Computed values

r²SCAN+rVV10 run on Ti at the coincidence interface of Cu(111) with two sheets of 2H-MoS2, 1.04 nm² of interface per solute atom, surface cell ratio 19:12, relative rotation 6.6°, residual MoS2 strain -0.2% / -0.2% (remark: not checked against measurements; an idealized interface, with no sites tried inside the MoS2) finished: free-surface segregation energy of a solute from a substitutional site in bulk Cu to the Cu fracture surface (negative if bound) = -0.12 eV
r2SCAN run on Nb segregant at the N-terminated Cu(111)/WC-type TaN(0001) coincidence interface, 0.66 nm² of interface per solute atom, surface cell ratio 4:3, relative rotation 30°, residual TaN strain -0.6% / -0.6% (remark: not checked against measurements; an idealized interface, with no sites tried inside the TaN; may depend strongly on the coverage; the two sides sheared, so it depends on the coverage; the fracture surfaces are metastable) finished: ΔE_seg (free surface) for a solute moving from a bulk Cu substitutional site onto the TaN fracture surface, negative if bound = -3.87 eV
r2SCAN run on Cu (fcc) sigma-7 (321)[-111] symmetric tilt grain boundary with W solute, 1 solute atom per 0.96 nm² (remark: not checked against measurements) finished: energy change on moving the solute from a substitutional site in bulk Cu to its most stable site on either fracture surface = -0.48 eV
r2SCAN run on interfacial Pd at coincident Cu(001)/TiN(001), 0.83 nm² of interface per solute atom, surface cell ratio 13:9, relative rotation 33.7°, residual TiN strain 1.5% / 1.5% (remark: not checked against measurements; an idealized interface, with no sites tried inside the TiN) finished: free-surface segregation energy of a solute from a substitutional site in bulk Cu to the Cu fracture surface (negative if bound) = -0.13 eV